Li2Cd2NAs (R3m) | PET-OMat-S (machine-learned potential) | atomic volume 17.0 Å3/atom